CoSi2 (Fm-3m) (off-stoichiometric, +0.2 at.% Co) was studied in RPBE + transition-state theory with r²SCAN vibrations (remark: the same calculation in r2SCAN missed its lab check on diffusion in compounds; a lower path may exist), where its diffusion activation energy Q of Co for net transport, not tracer diffusion, at 300 °C equals 2.32 eV.

Within PBEsol + transition-state theory with r²SCAN vibrations, CoSi (P213) (stoichiometric compound) (remark: the same calculation in r2SCAN missed its lab check on diffusion in compounds; a lower path may exist) is found to have a diffusion activation energy Q of Co for net transport, not tracer diffusion, at 300 °C of 4.28 eV, a log10 of the mass-transport (non-tracer) diffusion coefficient of Co in cm²/s at 100 °C of -58.5, a log10 of the mass-transport (non-tracer) diffusion coefficient of Co in cm²/s at 300 °C of -38.4 and a log10 of the mass-transport (non-tracer) diffusion coefficient of Co in cm²/s at 400 °C of -32.8.